intermetallic VIrGa(10-10) surface (space group P-62m, no. 189), slab thickness = 6.2 Å | DFT (r2SCAN) | magnetization M 0.59 μ_B/atom
indium gallium aluminum antimonide (InGaAl4Sb6) (space group Pm, no. 6), Al_In⁰ defect, 48-atom supercell, referenced to the pure elements | r²SCAN+rVV10 | E_f -0.16 eV
lithium barium aluminum sulfide (LiBa2AlS4) (space group P2_1/m, no. 11), (100) face, slab thickness = 13.7 Å | vdW-DF3-opt2 (remark: doubtful: it includes the strain energy of another functional's geometry) | surface energy γ 0.74 J m-2
CsLaTeS (space group P1, no. 1) | hybrid DFT (HSE06) | formation energy per atom -1.86 eV atom⁻¹
RuIrCu2Al8 (space group C222), neutral Cu vacancy (next to 8 Al and 2 Ru), 36-atom cell | HLE17 | mean density of states in a window of roughly ±0.4 eV centred on EF 0.389 states/eV per atom
tantalum nitride (TaN) (space group I4_1md, no. 109), (110) face, slab thickness = 9.2 Å | hybrid DFT (HSE06) | conduction band minimum below the vacuum level 2.39 eV
HfNbS2Te2 (space group P2/m), sheet, 2 layers | r²SCAN-L | mean density of states in a window of roughly ±0.2 eV centred on EF 0.576 states/eV per atom
NaCN4H3O (space group Pmma, no. 51), nanosheet, 1-layer slab | r²SCAN+D3(BJ) | conduction band minimum below the vacuum level 1.19 eV
potassium rhodium selenide (KRhSe2) (space group P-3m1, no. 164) | DFT (LDA) (remark: doubtful) | orientationally averaged electronic relative permittivity εr,∞ 12.36 | directionally averaged long-wavelength refractive index 3.516
Ga2AlP3 (space group Pm), neutral Ga vacancy (site 4 of 4), 24-atom cell, from the pure elements | DFT (r2SCAN) | E_f 4.72 eV
intermetallic Ta4Mo3 (space group R-3m, no. 166), Ti_Ta defect (site 1 of 2), substituted fraction x = 1/16 | DFT (r2SCAN) | cell length a 4.560 Å | unit-cell parameter c 19.65 Å | average distance from the dopant site to its 14 nearest neighbors 2.983 Å | lattice volume change on a per-atom basis -0.240 %
intermetallic Co2FeAl (space group Fm-3m, no. 225), Ti_Co defect, substituted fraction x = 1/16 | DFT-PBEsol (remark: doubtful) | cell length a 5.653 Å | average distance from the dopant site to its 8 nearest neighbors 2.508 Å | lattice volume change on a per-atom basis 1.419 %
intermetallic TaW3Mo4(010) surface (space group Immm, no. 71), slab thickness = 4.5 Å | hybrid DFT (HSE06) | mean density of states in a window of roughly ±0.2 eV centred on EF 0.726 states/eV per atom
Na2MnGeO4 (space group Pc, no. 7), Cu_Mn defect, substituted fraction x = 1/4 | DFT-PBEsol | substitution energy 1.93 eV
titanium hafnium niobium oxide (TiHf2NbO8) (space group Cmmm, no. 65) | MS-PBEl (remark: doubtful: it includes the strain energy of another functional's geometry) | formation energy per atom -3.10 eV atom⁻¹
Bi3AsS6 (space group Cmc21), Sb substituting for S (next to 1 As and 3 Bi), 1 in 24 | BEEF-vdW (remark: doubtful: it includes the strain energy of another functional's geometry) | substitution energy 1.62 eV
Hg2GeSiP4 (space group I-4, no. 82) | DFT (LDA) | Debye temperature (elastic) 320.1 K
NaLi2AgI4 (space group I-42m), (100) surface, 16.5 Å film | DFT (LDA) | conduction band minimum below the vacuum level 3.37 eV
ScZrS3 (space group P-6c2) | DFT (r2SCAN) | formation energy per atom -1.98 eV atom⁻¹
Hg3STe2 (space group Cmc21), (100) surface, 13.4 Å film | HSE03 (remark: doubtful: it includes the strain energy of another functional's geometry) | surface energy γ 0.08 J m-2
yttrium bismuth scandium oxide (YBi2ScO6) (space group P1, no. 1) | LAK | strong-absorption edge at α = 10 × 10⁴ cm⁻¹ 3.639 eV | reflectivity R(λ = 589 nm) 15.97 % | index of refraction n for 589 nm light 2.332 | optical constant k at λ = 589 nm 0.000 | index of refraction n for 193 nm light 2.373 | optical constant k at λ = 193 nm 1.523
CdS (space group R3m), neutral Cd vacancy (site 2 of 3), 24-atom cell | OFR2 (remark: doubtful: the moment doesn't fit the electron count, so bands are partly filled on this k-mesh) | total spin magnetic moment of the cell 1.748 μB | maximum site-projected spin moment 0.274 μB
cerium carbide (CeC2), thin (110)-oriented layer, thickness ~10 Å, La replacing the outermost Ce atoms | hybrid DFT (HSE06) | mean density of states in a window of roughly ±0.2 eV centred on EF 0.355 states/eV per atom
intermetallic IrIn3(110) surface (space group Pnma, no. 62), slab thickness = 11.1 Å | vdW-DF-C09 | work function φ 4.15 eV